Simulation summary

At the MACE-MPA-0 (machine-learned potential) level, the SrRh$_{2}$Ga$_{2}$(100) surface [P4/nmm] (film thickness 4.3 Å) shows a surface energy of 0.9 J/m2.